When a nearest-neighbor Lu(Hf)–Si(Hf) pair in monoclinic HfO2 (defect charge -1, C1 point symmetry) is calculated with RPBE at r2SCAN's lattice, the average Si–O bond length over 3 bonds to the defect Si is 1.673 Å.